- one He atom on free-standing monolayer 1H-MoS2 with two S vacancies, one in each face and as close as they can be: r²SCAN+rVV10 (remark: r2SCAN+rVV10 missed its lab check on the few such cases measured) physisorption energy (negative if bound) -0.021 eV
- gas-phase reaction SnMe3(NEtMe) → SnHMe3 + MeN=CHMe: transition-state theory on PBE0-D3(BJ) (remark: not checked against measurements) log10[k∞(200 °C)/s⁻¹] -13.1, log10[k∞(300 °C)/s⁻¹] -8.5, log10[k∞(400 °C)/s⁻¹] -5.2
- adlayer of acac on Si-terminated PtSi(011) (axes b < a < c), 1.58 nm² cell, acac: acetylacetonate: r²SCAN+rVV10//rev-vdW-DF2 (remark: not checked against measurements; the surface itself rearranges; a forced packing, past saturation; may be too high, as it was run without spin) average formation energy per adsorbate at a coverage of 5.1 nm⁻², relative to gas-phase CH4, H2O and H2 5.00 eV
- substitutional Hf at the Cu site 3.5 Å below the Al-terminated θ-CuAl2(001) surface: BEEF-vdW on rescaled rev-vdW-DF2 geometries (remark: the same calculation in rev-vdW-DF2 missed its lab check on pure metals; a host atom moved far off its site; metastable, as a structure with a displaced host atom lies lower) formation energy of substitutional Hf on the Cu site (referenced to the elemental solids) 1.35 eV
- amorphous HfO2 with 6.7 OH/nm², reaction O-H* + HfCp(NMe2)3 → O-Hf(C5H5)(NMe2)2* + HNMe2 (HfCp(NMe2)3 = (cyclopentadienyl)tris(dimethylamido)hafnium) at a full inhibitor layer of (dimethylamino)trimethylsilane (bound by SiMe3(NMe2) + H* → SiC3H9* + C2H7N; 2.5 per nm²), cell footprint 1.19 nm²: r²SCAN+rVV10 (remark: not checked against measurements; a surface atom is drawn up, over an unknown barrier; one patch of a glass that a learned potential made; other bonds change too; the separated products may be too high) reaction energy to the fully separated products, referenced to the separated reactants 0.20 eV
- AlN (amorphous), one He atom, guest in the most stable position of one cell, its centre 2.28 Å from the nearest atom of the empty glass, nearest guest–host pair He–Al at 2.32 Å: PBE0-D3(BJ) on r²SCAN+rVV10 geometries (remark: not checked against measurements; a learned potential made the glass) ΔE_sol (free gas → dissolved state, negative if exothermic) 0.55 eV
- (La, N) co-substituted perovskite CaTiO3 (1 La on Ca sites and 1 N on O sites per 8 formula units), energetically preferred among sampled configurations, mechanically free, P1 structure: r²SCAN+rVV10 (remark: not checked against measurements) O-projected weight of the valence band edge 0.48, N-projected weight of the valence band edge 0.37, Ti-projected weight of the valence band edge 0.12, titanium character of the conduction-band-edge states 0.93, oxygen character of the conduction-band-edge states 0.05
- the reaction CHCHCHCHCHCC* → CCHCHCHCHCC* + H* on Mo(110): r²SCAN+rVV10//rev-vdW-DF2 (remark: not checked against measurements) reaction energy relative to isolated adsorbed species, without coadsorbate interactions -0.42 eV
- oxygen-vacancy–fluorine complex near the interface of an amorphous HfO2 film on amorphous InGa3Zn2O8, a-HfO2 side of interface 1, d = 2.0 Å: HSE06 (remark: one site in one model; includes a wider rearrangement of the stack; a lower structure may be missing; not checked against measurements) reaction energy of passivation with F2 as the atomic reservoir, EF at midgap of amorphous InGa3Zn2O8 (negative if exothermic) -1.83 eV, reaction energy of passivation by HF with release of 1/2 H2, Fermi level at midgap of amorphous InGa3Zn2O8 (negative = exothermic) 1.07 eV
- O vacancy capturing one H in amorphous Ga-Zn-O (Ga:Zn = 1:2), site average: HSE06 (relaxed in HSE06) + transition-state theory with r²SCAN prefactors (remark: a learned potential made the glass; not checked against measurements) log10(k/s⁻¹) for the lowest-barrier M–H → hydroxyl conversion at 100 °C, q = +1 -3.3, log10(k/s⁻¹) for the lowest-barrier M–H → hydroxyl conversion at 250 °C, q = +1 1.3, log10(k/s⁻¹) for the lowest-barrier M–H → hydroxyl conversion at 400 °C, q = +1 4.0
- surface reaction CH2C_ads → CH2_ads + C_ads over Pt(111): harmonic transition-state theory on rev-vdW-DF2 (remark: this method missed its lab check on barriers) base-10 logarithm of the forward reaction rate constant in s⁻¹ at 200 °C -7.8, base-10 logarithm of the forward reaction rate constant in s⁻¹ at 300 °C -4.2, base-10 logarithm of the forward reaction rate constant in s⁻¹ at 400 °C -1.6, log10 kb (s⁻¹ per site, unit coverages) at 300 °C 1.0
- F-loss channel forming NbOF⁻ in DEA to gaseous NbOF2: CCSD(T)//ωB97X-D3(BJ) (remark: not checked against measurements; some of this molecule's thresholds have a large triples correction; a ground state's spin is unsure) thermodynamic threshold (T = 0 K) 4.97 eV
- perovskite LaAlO3, (001) film at -2% biaxial strain, space group I4/mcm, pseudocubic axes a ≤ b, single domain at 0 K and fixed strain: r²SCAN+rVV10 with PBEsol's Born charges and ε∞ (remark: not checked against measurements) mean static relative permittivity 23.8, out-of-plane static dielectric constant 28.4, static relative permittivity along the a axis 21.5, static εr along b 21.5, c-axis static κ 28.4
- hafnon (hafnium silicate), substitutional germanium impurity at the hafnium site (Ge_{Hf}), charge -1, spin 1/2, about C2v symmetry, nucleus: O with 1 Si at 1.62 Å, 1 Ge at 2.10 Å and 1 Hf at 2.12 Å, 2.1 Å from the atom with the most spin, mean of 2 alike: HSE06 (remark: this charge is never the stable one) ¹⁷O isotropic hyperfine coupling constant -14.4 MHz, ¹⁷O anisotropic hfi parameter (A∥ − a)/2 -6.62 MHz, e²qQ/h for ¹⁷O 3.46 MHz, asymmetry parameter η 0.48, Voronoi spin population of the atom 0.038 electrons, atomic s spin population ρs (PAW sphere) 0.002 electrons
- V_O defect in the Ti3AlC(001)–a-HfO2–Ti3AlC(001) sandwich, site in the amorphous HfO2 film with 4 Hf bonds, 7.0 Å from the electrode's outermost plane at interface 1, 7.2×10¹³ cm⁻²: HSE06 (remark: one site in one model; includes a false magnetism of the electrode; not checked against measurements) formation energy at the metal gate Fermi level, chemical potential from O2 molecules 6.09 eV, ΔE(O at this site → O interstitial inside the metal electrode), negative if downhill 1.87 eV, scavenging energy for moving this site's O into an existing C vacancy in the electrode (negative = favourable) 0.51 eV, ΔE(O: this site → nearer interface), negative if favorable 1.37 eV
- clean Ru(0001), reaction HfCl4 → HfCl3* + Cl* at a full inhibitor layer of methanesulfonic acid (bound by MeSO3H → CH3SO3* + ½ H2; 5.7 per nm²), cell footprint 1.57 nm²: optB88-vdW//r²SCAN+rVV10 (remark: not checked against measurements; includes a rearrangement of the surface; the inhibitors move aside, over an unknown barrier; the top may be a constrained point on the way into the layer) ETS − E(separated reactants) 0.01 eV, change in transition-state energy due to the inhibitor (inhibited − uninhibited, most favorable site on each) 2.25 eV
- isolated Sb atom on suspended pristine single-layer h-BN, adatom at its adsorption site, supercell with 72 sheet atoms: HSE06+rVV10 on r²SCAN+rVV10 geometries absolute HOMO level on the vacuum scale, atom side -5.91 eV, lowest unoccupied molecular orbital (LUMO) energy with respect to the vacuum on the atom's side of the sheet -3.01 eV
- (La, H) co-doped anatase TiO2 (1 La_Ti + 1 H_i in 16 f.u.), lowest arrangement found, stress-free, space group Pm, the ideal anatase cell's axes a ≤ b, single domain at 0 K and fixed strain: LDA (remark: the same calculation in r2SCAN+rVV10 missed its lab check) large-signal permittivity along b over ±1 MV/cm 46.2, field-induced polarization along b at 1 MV/cm 4.00 μC/cm2, energy-storage density W at E = 1 MV/cm (E ∥ b) 1.99 J/cm³
- otherwise clean Si(001)-2×1, calculated in a cell of four dimers, reaction Cl* + H* → HCl(g) (recombinative desorption) at neighbouring atoms of two dimers in one row (Si-Cl and Si-H), 1.18 nm² cell: rev-vdW-DF2//r²SCAN+rVV10 (remark: r2SCAN+rVV10 missed its lab check on barriers; no saddle was found) forward reaction barrier, Ea,fwd 2.35 eV
- YNiSi (Pnma), r2SCAN structure, axes b < a < c: r2SCAN ballistic conductance per unit area across the (001) plane 0.377 ×10¹⁵ S/m², ballistic conductance per unit area across the (100) plane 0.374 ×10¹⁵ S/m², ballistic conductance per unit area across the (010) plane 0.631 ×10¹⁵ S/m², ballistic conductance per unit area across the (110) plane 0.571 ×10¹⁵ S/m², ballistic conductance per unit area across the (101) plane 0.378 ×10¹⁵ S/m², ballistic conductance per unit area across the (011) plane 0.591 ×10¹⁵ S/m²
- otherwise clean Si(001)-2×1, with its top two layers of Ge, reaction Cl* + H* → HCl(g) (recombinative desorption) at neighbouring atoms of two dimers in one row (Ge-Cl and Ge-H), cell cross-section 2.36 nm² parallel to the surface: RPBE//r²SCAN+rVV10 (remark: r2SCAN+rVV10 missed its lab check on barriers; a state with two lone dangling bonds may have a lower, spin-polarized form) forward reaction barrier, Ea,fwd 1.07 eV, effective energy barrier including the desorption step (largest climb from any state to any later state) 1.07 eV
- dissociative ionization of gas-phase CFClBrI by electron impact to give CClBrI⁺ + F + 2e⁻: r²SCAN-D4//ωB97X-D3(BJ) thermodynamic threshold (T = 0 K) 11.99 eV
- isolated neutral Cl–I diatomic system, CM-frame energies, classical scattering off the repulsive wall of the lowest electronic state found: scalar-relativistic r²SCAN (remark: not checked against measurements) MTCS at 100 eV 4.70 Å², MTCS at 300 eV 2.81 Å², MTCS at 1000 eV 1.40 Å², MTCS at 3000 eV 0.672 Å²
- a-GaZnO (Ga:Zn = 1:5), Ga atom (with a share of the trapped electrons; neighbours O at 1.84, 1.89 and 1.95 Å; nearest metal Zn at 2.34 Å; 2.46 Å from the defect) at an O vacancy holding one H (charge -1; as H on metal; the missing O was bonded to 2 Ga and 1 Zn; nearest metals Ga at 1.7 Å, Zn at 1.8 Å, Ga at 2.5 Å, Zn at 3.1 Å and Zn at 3.3 Å): HSE06 ΔSCF on r²SCAN geometries (remark: not checked against measurements; a learned potential made the glass; metals trap two of the electrons, and in HSE06 such forms are almost never as stable as charge +1; without the cell's charged background, about 0.2 eV higher per unit of positive charge) Ga 2p chemical shift in binding energy, referenced to the average of all Ga sites in the defect-free film -0.47 eV
- Ir on Pt's site beside a vacancy of Se in free-standing monolayer 1T-PtSe2: rev-vdW-DF2 (remark: depends on the cell's size; not checked against measurements) formation energy when neutral (from fcc Ir, fcc Pt and solid Se) 2.50 eV
- near-interface Ga dangling bond with three N back-bonds at Si3N4 on both polar faces of Al0.25Ga0.75N, 0.6 Å into the Al0.25Ga0.75N from interface 1, the metal face, (0001), of Al0.25Ga0.75N against Si3N4, total charge 0, reaction: Ga• + H2 → Ga-H + H: HISS (remark: one path at one site in one model; the released atom ends up bonded, not free; an end point may not be fully relaxed; more than one step, with one saddle converged; not checked against measurements) energy of the transition state with respect to the neutral dangling bond plus free H2 1.17 eV
- P-site-doped InP (F-43m) with 6.1×10²⁰ Ge atoms per cm³ (3.12% of that sublattice), ordered array of charge-neutral dopants, undoped lattice constants from r2SCAN+rVV10: r2SCAN (remark: not checked against measurements) average linear lattice strain if the cell were allowed to relax 0.124 %, (Δa/a)/N_dopant 2.02 Å3, theoretical change in Eg due only to the lattice strain from the dopants -0.022 eV
- amorphous In-Zn oxide (In:Zn = 1:1), O atom (bonded to 3 In; 2.98 Å from the defect) at an O vacancy holding one H (charge -1; as H on metal; the missing O was bonded to 4 In; nearest metals In at 1.9 Å, In at 2.1 Å, In at 2.3 Å, In at 2.6 Å and Zn at 3.1 Å): r2SCAN (remark: such values missed their lab check; a learned potential made the glass; it may ionize in a larger cell; metals trap two of the electrons, and in HSE06 such forms are almost never as stable as charge +1) C_Q(¹⁷O) -3.53 MHz, electric field gradient asymmetry parameter 0.69
- amorphous Al2O3 with 7.2 OH/nm², reaction O-H* + GaMe3 → O-GaMe2* + CH4 (GaMe3 = trimethylgallium) at a full inhibitor layer of aniline (bound by aniline + OH* → C6H6N* + H2O; 4.5 per nm²), cell footprint 1.11 nm²: ωB97M-V//r²SCAN+rVV10 (remark: not checked against measurements; one patch of a glass that a learned potential made; the slab has a lower form) ETS − E(separated reactants) 0.89 eV, activation energy from the adsorbed state 1.34 eV, change in transition-state energy due to the inhibitor (inhibited − uninhibited, most favorable site on each) 1.62 eV, reaction energy from the separated reactants to the adsorbed products -0.05 eV, reaction energy to the fully separated products, referenced to the separated reactants -1.10 eV
- non-crystalline In–Ga–Zn oxide with [In]:[Ga]:[Zn] = 4:1:1, In atom (neighbours O at 2.04, 2.12, 2.12 and 2.31 Å; H at 1.87 Å; nearest metal Zn at 3.19 Å; 1.87 Å from the defect) at an O vacancy holding one H (charge +1; as H on metal; the missing O was bonded to 3 In and 1 Zn; nearest metals In at 2.0 Å, In at 2.2 Å, Zn at 2.3 Å, In at 2.4 Å and Zn at 3.2 Å): HSE06 ΔSCF on r²SCAN geometries (remark: not checked against measurements; a learned potential made the glass; without the cell's charged background, about 0.2 eV higher per unit of positive charge) In 3d chemical shift in binding energy, referenced to the average of all In sites in the defect-free film 0.17 eV
- wurtzite-type Al0.75Sc0.25N with yttrium substituted on 8.33% of the cation sites, (0001) layer biaxially strained by +3%, one quasi-random Al32Sc12Y4N48 structure, one polar domain: r²SCAN+rVV10 (remark: not checked against measurements) piezoelectric tensor component e33 3.23 C/m², piezoelectric tensor component e31 -0.67 C/m², piezoelectric tensor component e15 -0.12 C/m², e31,eff of a substrate-clamped thin film -3.07 C/m²
- ordered Sc0.125Al0.875N (Cm, monoclinic), substitutional ruthenium impurity at the aluminum site (Ru_{Al}), chemically ordered alloy, 2a site, 4 N neighbors, mean bond length 1.91 Å: HSE06 (remark: less sure for a partly filled d or f shell; a charge may not be stable; the host's gap may be too narrow) E(2−/3−) - E_VBM 5.32 eV, E_CBM - E(2−/3−) 0.05 eV